Task: estimate the HSE06 result for Hg on the Hf site in monoclinic HfO2 (P21/c) (charge -3, spin 1/2, about C1 symmetry, nucleus: O with 2 Hf at 1.93 to 2.01 Å and 1 Hg at 2.28 Å, 2.28 Å from the atom with the most spin) (remark: this charge is never the stable one).
Answer: local p-channel spin population (PAW-sphere projection) 0.033 electrons

Q: What does HSE06 give for interstitial Rh in wurtzite GaN (P63mc) (charge 0, spin 1/2, about C1 symmetry, nucleus: N with 4 Ga at 1.91 to 2.12 Å and 1 Rh at 2.29 Å, 2.29 Å from the atom with the most spin)?
A: The local p-channel spin population (PAW-sphere projection) is 0.043 electrons.

Task: estimate the HSE06 result for F on O's site next to N on O's site in α-Al2O3 (R-3c) (charge -1, spin 1/2, about C1 symmetry, nucleus: O with 4 Al at 1.84 to 2.09 Å, 2.09 Å from the atom with the most spin) (remark: this charge is never the stable one).
Answer: local p-channel spin population (PAW-sphere projection) 0.017 electrons

Q: What does HSE06 give for the Cl–Y complex (Cl_O–Y_Zr) in baddeleyite (ZrO2) (charge +1, spin 1/2, on the O site with 3 Zr at a mean 2.09 Å, about C1 symmetry, nucleus: O with 3 Zr at 2.21 to 2.30 Å and 1 Cl at 2.37 Å, with the most spin) (remark: this charge is never the stable one)?
A: The local p-channel spin population (PAW-sphere projection) is 0.637 electrons.